SnTa2 in I4/mmm, (105) facet
functional: r2SCAN+rVV10
E_vac − EF: 4.5 eV